First-principles data

Calculations on MoF₆ on hydroxyl-covered monoclinic HfO₂ (1̄11) with μ1-OH, bridging OH and H₂O densities of 2.3, 2.3 and 2.3 nm⁻², respectively (coverage 0.76 per nm², intact) with rev-vdW-DF2//r2SCAN+rVV10 (remark: not checked against measurements; a bond of the surface opens) yield an adsorption energy (negative if bound) of -1.86 eV.